r²SCAN+rVV10 predicts that In₂PaBr₆ [P2₁/c] has an average vibrational frequency of the indium atoms of 45 cm^-1, an average vibrational frequency of the protactinium atoms of 100 cm^-1 and an average vibrational frequency of the bromine atoms of 89 cm^-1.